Calculated properties

HfO<sub>2</sub> (Pca2₁), (111) thin film under -1% biaxial strain by r²SCAN+rVV10 (remark: not checked against measurements) → ⟨ε^S⟩, static relative permittivity 20.3, ε<sub>⊥</sub> (static, normal to the film plane, fixed strain) 21.1, average high-frequency dielectric constant ε<sub>∞</sub> 4.74, static dielectric tensor component ε<sub>11</sub> at fixed strain, with 1 along the long axis a 18.2, clamped static relative permittivity along b 22.0, static relative permittivity ε<sub>r</sub> along the polar c-axis at constant strain 20.7
amorphous SiO<sub>2</sub> slab with an areal density of 4.1 OH per nm², etch step (*O)Si(OH)3 + H2O(g) + H2O(g) → *OH + H2O(g) + Si(OH)4(g) (H2O breaking the last Si-O back bond, with a second H2O as the proton's relay; once the site has reacted with 1 H2O), initial d(Si–O) = 1.61, 1.62, 1.63, 1.64 Å at one Si site, 1.45 nm² supercell by r²SCAN+rVV10 (remark: one patch of a glass that a learned potential made; one site of one small amorphous model; the surface is metastable, as it has a lower form) → Bader charge of the reacting Si atom at the transition state 3.33 e
non-crystalline In–Ga–Zn oxide with [In]:[Ga]:[Zn] = 3:1:2, O atom (bonded to 1 In, 1 Ga and 2 Zn at 1.90 to 2.15 Å), pristine structure from quench run 6 by LAK on r²SCAN geometries (remark: such values missed their lab check; a learned potential made the glass) → ¹⁷O NMR quadrupolar coupling parameter C_Q -2.07 MHz
non-crystalline In–Ga–Zn oxide with [In]:[Ga]:[Zn] = 2:2:1, O atom (bonded to 2 In and 1 Ga; 2.56 Å from the defect) at interstitial H (charge -1; as H on metal; nearest metals In at 1.8 Å, Ga at 1.9 Å, Zn at 3.3 Å, In at 3.4 Å and In at 3.4 Å) by LAK on r²SCAN geometries (remark: such values missed their lab check; a learned potential made the glass; usually not the lowest form at this charge; includes a lasting rearrangement of the glass) → ¹⁷O NMR quadrupolar coupling parameter C_Q 4.93 MHz